First-principles data

Na-for-Ti substitution in amorphous Ti42C17N41, site average
functional: RPBE on r2SCAN geometries
remark: not checked against measurements; a learned potential made the glass; only 1 site gave a value; sites were chosen for an easy hop of the host's atom
binding energy to a neighbouring Ti vacancy (positive if they attract): -0.10 eV

Bi on Ti's site in amorphous TiSi, mean over sites
functional: r²SCAN
remark: not checked against measurements; a learned potential made the glass; some hops differ from the host atom's; sites were chosen for an easy hop of the host's atom
binding energy to a neighbouring Ti vacancy (positive if they attract): 0.17 eV